DFT results

- orthorhombic Ba<sub>2</sub>CuO<sub>3</sub> (barium copper oxide) [Immm]: HISS lowest optical phonon at the zone centre (negative if imaginary) 91.80 cm⁻¹
- rhombohedral TaNbMo<sub>2</sub>C<sub>3</sub> (tantalum niobium molybdenum carbide) [R3m]: DFT-r2SCAN resistivity from phonons at 300 K (in the basal plane) 52.52 μΩ cm, resistivity from phonons at 300 K (along c) 103.8 μΩ cm, electron-phonon coupling constant λ 1.066, electrons' mean free path at 300 K 1.987 nm
- Sr2RuCdO6 [C2/m]: MACE-MPA-0 (machine-learned potential) (remark: without LO-TO splitting) highest zone-center phonon frequency 681 cm-1
- Cl4InK2Rb [P2/m]: DFT-PBEsol mean electron effective mass 0.65 m_e
- tetragonal Ca<sub>3</sub>PbS<sub>4</sub> (calcium lead sulfide) [P4/mmm]: DFT-r2SCAN volume 24.1 Å³/atom
- trigonal Mg<sub>3</sub>Cd<sub>2</sub>ZnS<sub>6</sub> (magnesium cadmium zinc sulfide) [P3m1]: r²SCAN+D3(BJ)-ATM volume 22.8 Å³/atom
- Na2Li2CaP2 [R-3m]: SG4 formation energy -0.64 eV/atom
- trigonal HfSn<sub>3</sub>S<sub>3</sub>Se<sub>5</sub> [P3m1]: rVV10 elastic constant C33 34.98 GPa, elastic constant C44 8.88 GPa, Poisson's ratio (Hill average) 0.269, hole mass (harmonic mean over directions) 0.803 m_e